First-principles data

Task: estimate the ωB97M-V/C-PCM//B3LYP-D4 result for the aqueous cleavage of the Si-Si bond of SiF3-SiH3 (a cluster model of silicon) by F⁻ (3 further explicit waters, etchant at 1 mol/L, associative path) (remark: this method missed its lab check; no saddle was found, so a constrained structure stands in for it; in ωB97M-V/SMD it lies below a neighboring minimum, so is no barrier from that side).
Answer: Gibbs energy of the first transition state relative to the separated reactants (Si-F forms, 25 °C) 37.3 kJ/mol

Task: estimate the DFT-LDA result for a 5-layer stack of BN in Ab Ba Ac Cb Bc stacking (sites lettered from the bottom, anions in capitals) (remark: not checked against measurements).
Answer: mean electrostatic potential at layer 2's atoms minus layer 1's (from the bottom) 19.6 mV, mean electrostatic potential at layer 3's atoms minus layer 2's (from the bottom) 145.4 mV, mean electrostatic potential at layer 4's atoms minus layer 3's (from the bottom) 145.3 mV and mean electrostatic potential at layer 5's atoms minus layer 4's (from the bottom) -12.8 mV

Task: estimate the r2SCAN ΔSCF on r2SCAN+rVV10 geometries result for a C atom (in C9H24HfN3; bonded to 3 H and C; one of 3 alike) of the adsorbed product of the step Si-H* + Hf(NEtMe)4 → Si-Hf(NEtMe)3* + HNEtMe on H-terminated Si0.5Ge0.5(100)-(2×1) (one H per dimer atom) (surface concentration Γ = 0.82 nm⁻²) (remark: not checked against measurements; one random arrangement of the alloy; the product may have lower forms).
Answer: core-level C 1s binding-energy shift (relative to C bonded to 3 H and C in gaseous Hf(NEtMe)4) -0.25 eV, initial-state part of the C 1s shift (relative to C bonded to 3 H and C in gaseous Hf(NEtMe)4) 0.85 eV and final-state (screening) part of the C 1s shift (relative to C bonded to 3 H and C in gaseous Hf(NEtMe)4) -1.10 eV

Task: estimate the ωB97M-V without VV10//ωB97X-D3(BJ) result for gaseous TiH(NHMe)3 (name: hydridotris(methylamido)titanium).
Answer: dipole moment 1.97 D

Q: What does B3LYP-D4/C-PCM with no outer waters give for [Al(C6H5O7)(OH)(H2O)2]⁻(aq) (octahedral, singlet, ligand bound by 1 alcohol OH and 2 carboxyl O, protonated at coordinated alcohol O; ligand, in any protonation state: citrate)?
A: The O-H bond length of the most positive H is 0.972 Å, the zero-point energy is 478.7 kJ/mol and the coordination number of Al is 6.

Task: estimate the optB88-vdW//r2SCAN+rVV10 result for the reaction Hf(NMe2)4 → Hf(NMe2)3* + NMe2* (Hf(NMe2)4 = tetrakis(dimethylamido)hafnium) at a full inhibitor layer of methanethiol (bound by MeSH → CH3S* + ½ H2; 6.3 per nm²) on clean (0001) surface of ruthenium (surface cell area 1.57 nm²) (remark: not checked against measurements; the inhibitors move aside, over an unknown barrier).
Answer: reaction energy (from the separated reactants to the adsorbed products) 1.16 eV

Task: estimate the r2SCAN meta-GGA result for N trapped at a vacancy of Al in Ru2Al3 (No. 139) (lowest-energy Al site, N coordinated by 1 Al and 4 Ru).
Answer: Bader charge of N -1.28 e and Bader volume of N 10.0 Å³

Q: What does r2SCAN meta-GGA give for calcium- and silicon-codoped wurtzite Al0.75Sc0.25N, with 2.08% and 2.08% of cation sites occupied, respectively (no applied stress, one SQS realization with cell contents Al34Sc12SiCaN48) (remark: the same calculation in r2SCAN+rVV10 missed its lab check)?
A: The optical permittivity perpendicular to c is 4.80 and the optical permittivity along c is 5.00.

Q: What does r2SCAN + one-dimensional multiphonon theory with HSE06 coupling give for a C-for-O substitution (C_O) in m-hafnium oxide (O site, CN = 3 (Hf), d_avg = 2.08 Å, M = 1 μB (q = +3), 0 μB (q = +2)) (remark: it has rearranged away from the named sites; one charge is never the lowest (negative U); the spin is unsure; the host also self-traps holes; the repulsion is overstated; such values missed their lab check badly, and real capture can be far faster)?
A: The direct multiphonon capture cross-section at 300 K (hole capture at charge +2) is 1.6e-24 cm².

Task: estimate the B2GP-PLYP-D3(BJ)//ωB97X-D3(BJ) result for the gas-phase dissociation BH2(OMe) → BH(OMe) + H (remark: not checked against measurements).
Answer: bond dissociation energy at 0 K 4.36 eV

Task: estimate the HSE06 hybrid DFT result for the vacancy-Si pair (V_N–Si_N) in beta-silicon nitride (charge +1, spin 1/2, on the N site with 3 Si at a mean 1.73 Å and the N site with 3 Si at a mean 1.74 Å, about C1 symmetry, nucleus: N with 3 Si at 1.71 to 1.73 Å, 1.73 Å from the atom with the most spin).
Answer: net p spin on the atom (in its PAW sphere) 0.028 electrons

Q: What does transition-state theory on r2SCAN+rVV10 give for a single Cu adatom on the W_0.75Pd_0.25 top layer of W(110) (remark: not checked against measurements; the added element's arrangement is assumed; the prefactor is assumed, and may be tenfold off)?
A: The rate per path of exchange with a surface atom (25 °C) is 85 s⁻¹, the rate per path of exchange with a surface atom (100 °C) is 10000 s⁻¹, the rate per path of exchange with a surface atom (250 °C) is 2.4e+06 s⁻¹ and the rate per path of exchange with a surface atom (400 °C) is 4.8e+07 s⁻¹.

Q: What does RPBE + harmonic transition-state theory on rescaled r2SCAN geometries and vibrations give for diffusion of interstitial S in nickel monoaluminide (No. 221) (p(H2S) = p(H2) = 1 bar, assuming a dilute solution and no compound formation) (remark: not checked against measurements; the small cell strains the saddle, raising its energy)?
A: The log10 of the permeability in atoms/(m s) (100 °C) is -40.6, the log10 of the permeability in atoms/(m s) (400 °C) is -13.6 and the log10 of the permeability in atoms/(m s) (800 °C) is -1.0.

Q: What does DFT-LDA give for wurtzite AlN with Ca on 12.5% of the cation sites and Ti on 12.5% of the cation sites (stress-free, one quasi-random Al36Ca6Ti6N48 cell)?
A: The longitudinal sound speed along c at open circuit is 9.17 km/s.

Task: estimate the DFT (PBEsol) result for Sc4Ru7Ge6 (No. 229) (at the r2SCAN equilibrium geometry).
Answer: mean Fermi velocity 2.29 ×10⁵ m/s

Q: What does CCSD(T)//ωB97X-D3(BJ) give for the electron-induced loss of a singly charged oxygen cation from gas-phase OCH3 leaving neutral CH3 and 2 free electrons (parent molecule: methoxy radical) (remark: not checked against measurements)?
A: The thermochemical threshold energy at 0 K is 17.27 eV.

Task: estimate the HSE06 hybrid DFT result for a Se-for-O substitution (Se_O) in monoclinic zirconia (No. 14) (charge-state-specific ground-state geometry) (remark: not checked against measurements).
Answer: relaxation volume (charge +2, Fermi level at the valence band top) 12.1 Å³, relaxation volume (charge +2, Fermi level at the conduction band bottom) 10.9 Å³, slope of the formation energy with tensile biaxial strain in the (001) plane (charge +2, Fermi level at the valence band top) -168 meV/% and slope of the formation energy with tensile strain under uniaxial stress along [100] (charge +2, Fermi level at the valence band top) -83 meV/%

Task: estimate the r2SCAN+rVV10 with HSE06 band edges result for a Mg-for-Sb substitution (Mg_Sb) in α-antimony telluride (μi = μi(pure element) for every species) (remark: an unsure finite-size correction; not checked against measurements).
Answer: formation energy with Fermi level in mid gap -1.84 eV and most stable charge with Fermi level in mid gap -1 e

Q: What does scalar-relativistic r2SCAN give for the sodium–silver neutral-atom pair in isolation (spin treatment: unrestricted, state: lowest found)?
A: The expectation value of S² (1.8 Å apart) is 0.00, the expectation value of S² (2 Å apart) is 0.00 and the expectation value of S² (2.2 Å apart) is 0.00.

Task: estimate the rev-vdW-DF2 result for adsorbed Pt atom (Pt_ad) on free-standing monolayer 1T-PtSe2 (remark: not checked against measurements).
Answer: formation energy when neutral (from fcc Pt) 2.32 eV, formation energy when neutral (Pt-rich) 2.32 eV and formation energy when neutral (Se-rich) 3.19 eV

Q: What does r2SCAN meta-GGA give for Chevrel-phase Mo3Te4 (at the r2SCAN equilibrium geometry)?
A: The mean Fermi velocity is 2.18 ×10⁵ m/s.

Q: What does unimolecular rate theory on ωB97M-V//PBE0-D3(BJ) give for gaseous cyclo[CH2CH2CH2CH2CH2CH2CH2CH2] (10 Pa in 100 Pa of N2) (remark: this method missed its lab check on main-group rates; faster routes may be missing)?
A: The log10 of an upper bound on the total one-step unimolecular decomposition rate in s⁻¹ (100 °C) is -37.3, the log10 of an upper bound on the total one-step unimolecular decomposition rate in s⁻¹ (200 °C) is -25.7, the log10 of an upper bound on the total one-step unimolecular decomposition rate in s⁻¹ (300 °C) is -18.1, the log10 of an upper bound on the total one-step unimolecular decomposition rate in s⁻¹ (400 °C) is -12.8 and the temperature at which an upper bound on the total one-step unimolecular decomposition rate reaches 0.01 s⁻¹ is 765 °C.

Task: estimate the HSE06 (relaxed in HSE06) + transition-state theory with r2SCAN prefactors result for a-In-Ga-Zn-O (In:Ga:Zn = 2:2:1) containing an H_i defect (simulation cell of 168 atoms, sample ID 7) (remark: a learned potential made the glass; the activation energy is too high, to judge by measurements).
Answer: log10 of the defect's diffusivity in cm²/s (charge +1, at 100 °C) -17.4, log10 of the defect's diffusivity in cm²/s (charge +1, at 200 °C) -14.0, log10 of the defect's diffusivity in cm²/s (charge +1, at 300 °C) -11.8 and log10 of the defect's diffusivity in cm²/s (charge +1, at 400 °C) -10.3

Task: estimate the r2SCAN+rVV10 result for AlEt3 adsorbed on bare Cu2O(111) (coverage 0.81 per nm², reacted: split into AlC4H10 (on Cu and O) and C2H5O (with O from the surface, unbound), 1 Al-C bond opened) (remark: not checked against measurements; counts from the monomer, though the vapour can be largely dimers; the surface is metastable, as it has a lower form; other products may be lower).
Answer: reactive adsorption energy from the gas (negative if exothermic) -4.44 eV